DFT results

We ran DFT-HSE06 on CaScSe2 in #123 (using the CaYSe2 cell parameters) and found that its DOS near E_F (about ±0.2 eV) is 0.304 states/eV per atom and its mean carrier speed at the Fermi energy is 7.879 10⁵ m/s.
We ran DFT-PBEsol on ZnN6 in #5 (remark: without LO-TO splitting) and found that its highest Γ-point phonon frequency is 2220 cm-1.
We ran DFT-PBEsol on AlB2P2As in #119 and found that its v_t (polycrystal) is 5.079 km s⁻¹ and its θ_D from the mean sound velocity is 678.1 K.
When Ru3Si2 in #164 is calculated with DFT-PBEsol, the E_form is -0.3 eV/atom.
When Sc6Bi2PS3 in #12 is calculated with DFT-PBEsol (remark: without LO-TO splitting), the highest Γ-point phonon frequency is 319 cm-1.
When MgAg2Al2 in #12 is calculated with DFT-HSE06, the atomic volume is 18 Å^3/atom.
When Zr2O in #136 is calculated with DFT-HSE06 (remark: doubtful: it includes the strain energy of another functional's geometry), the E_form is -1.9 eV/atom.
When ScSi in Cmcm (on the lattice of YSi) is calculated with DFT-HSE06, the computed bandgap energy is 0.0 eV.
When AlGa3O4F4 in P-6m2 is calculated with vdW-DF2, the bulk modulus B_0 is 141 GPa.
We ran SevenNet-l3i5 (machine-learned potential) on Hf3TaCN3 in Pm-3m (remark: without LO-TO splitting) and found that its highest Γ-point phonon frequency is 586 cm-1.
We ran DFT-HSE06 on La2Zr2BiPb in #74 and found that its atomic volume is 30 Å^3/atom.
When KNaSn2Br6 in #146 is calculated with DFT-r2SCAN, the E_form is -1.4 eV/atom.
When SrCa3Te4 in Cmmm is calculated with r²SCAN+D3(BJ)-ATM, the static dielectric constant is 11.
When CaGeSeO6 in #149 is calculated with DFT-PBEsol, the second-order elastic constant C33 is 145.1 GPa, the second-order elastic constant C44 is 49.15 GPa, the polycrystalline Poisson's ratio ν (Hill average) is 0.276, the isotropic aggregate V_P is 6.730 km s⁻¹, the v_t (polycrystal) is 3.746 km s⁻¹ and the θ_D from the mean sound velocity is 548.4 K.
We ran DFT-PBEsol on TiAl2 in P6/mmm and found that its density is 3.571 g cm⁻³, its average nearest-neighbor distance is 2.637 Å, its cell length a is 4.344 Å, its unit cell dimension c is 2.898 Å and its average distance from the Ti site to its 14 nearest neighbors is 2.897 Å. Experimentally, TiAl2 (I41/amd) has a density of 3.512 g/cm³ (X-ray density).
When cristobalite-type PNO in #24 is calculated with r²SCAN+D3(BJ), the atomic volume is 12 Å^3/atom.